According to sX-LDA, the (010) surface of Cs$_2$H$_5$N (Cm) (film 10.9 angstroms in thickness) has an electron affinity of 0.77 eV.
According to DFT-HSE06, the (010) surface of Ba$_2$GeO$_2$S$_2$ (P2$_1$/m) (film 6.1 angstroms in thickness) has an electron affinity of 1.74 eV.
According to HSE06+D3, a sheet of TiSnPt2Se8 (Cm) (1 layer) has an electron affinity of 4.54 eV.
At the DFT (LDA) level, the (100) surface of Cl$_4$CsH$_2$Rb (I422) (film 3.6 angstroms in thickness) shows an electron affinity of 1.93 eV.
According to DFT-HSE06, a 2D sheet of F$_6$NiSn$_2$ has an electron affinity of 3.04 eV.
According to DFT (LDA), the (11$\bar{2}$0) surface of Cl$_6$IrMgRb (P312) (film 9.4 angstroms in thickness) has an electron affinity of 5.47 eV.
According to DFT-r2SCAN, the (11$\bar{2}$0) surface of LiNaO$_2$ (P6$_3$/mmc) (film 6.6 angstroms in thickness) has an electron affinity of 1.47 eV.
According to HISS, the (10-11) surface of BaCaBiBr (R-3m) (13.5 Å film) has an electron affinity of 1.78 eV.
According to DFT-PBEsol, the (11$\bar{2}$0) surface of AsGaIn$_3$Sb$_3$ (R3m) (film 8.9 angstroms in thickness) has an electron affinity of 3.93 eV.
At the rVV10 level, a 2D sheet of CaCl$_4$Mn (P2/m) (1L) shows an electron affinity of 4.58 eV.
According to DFT (LDA), a 2D sheet of InSbSe$_3$ (P3m1) (3 monolayers) (remark: doubtful) has an electron affinity of 4.49 eV.
According to TASK, the (010) surface of BrO$_2$SrTl (P2$_1$/m) (film 6.5 angstroms in thickness) has an electron affinity of 2.20 eV.